amorphous InGaZnO4, In atom (bonded to 6 O at 2.10 to 2.61 Å), defect-free, quenched sample 7 by r2SCAN (remark: such values missed their lab check, which had only other elements; a learned potential made the glass) -> ¹¹⁵In C_Q -226 MHz, ηQ 0.64